Simulation summary

Q: What does r2SCAN+D3(BJ) give for Ge$_\text{Ga}$ (site 4 of 6) in trigonal Ga$_3$P$_2$As in P3m1, no. 156 (site fraction 1/18)?
A: The energy of substitution is 1.80 eV.

Task: estimate the r2SCAN+rVV10 result for Al$_\text{Zn}$ (site 4 of 5) in orthorhombic Sr$_2$PtZn$_7$ intermetallic in C222, no. 21 (site fraction 1/21) (remark: doubtful: it includes the strain energy of another functional's geometry).
Answer: energy of substitution -0.02 eV

Q: What does r2SCAN+rVV10 give for Ca$_\text{Ta}$ in tetragonal tantalum molybdenum nitride TaMoN in P4/nmm, no. 129 (site fraction 1/8)?
A: The energy of substitution is 0.37 eV.

Task: estimate the rVV10 result for Te$_\text{Br}$ in monoclinic PtBr$_2$I$_2$ in C2/m, no. 12 (site fraction 1/10).
Answer: energy of substitution 1.36 eV